{"formula": "hexagonal La2O3", "case": "Y incorporated on the La sublattice paired with Al incorporated on the La sublattice, charge -1, spin 1/2, about Cs symmetry, nucleus: La with 7 O at 2.41 to 2.94 Å, 3.64 Å from the atom with the most spin, mean of 2 alike", "xc": "r²SCAN on HSE06 geometries", "remark": "the isotropic part lacks core polarization", "¹³⁹La Fermi contact hyperfine coupling [MHz]": 21.1, "b(¹³⁹La) (A∥ = a_iso + 2b) [MHz]": 7.84}